Calculated properties

Formula & Space group & Theory & Remark & Result \\
\hline
intermetallic SrCaGa$_4$ & Immm, #71 & r2SCAN & - & absolute value of eQV_zz/h at the calcium nucleus 0.075 MHz; highest NQR transition frequency for Ca 0.016 MHz; electric field gradient V$_{zz}$ at Ga 4.56 ×10²¹ V/m²; EFG asymmetry (Ga) 0.07; absolute value of eQV_zz/h at the gallium nucleus 18.9 MHz; highest NQR transition frequency for Ga 9.44 MHz \\
C$_2$Hf$_3$S & P6$_3$/mmc, #194 & r2SCAN & metallic, and in good metals electrons carry most of the heat & bulk-to-shear modulus ratio 1.38; longitudinal sound velocity 5.81 km s⁻¹; shear sound velocity 3.53 km s⁻¹; average sound velocity 3.90 km s⁻¹; Debye temperature 480 K; minimum lattice contribution to the thermal conductivity 1.2 W/(m K) \\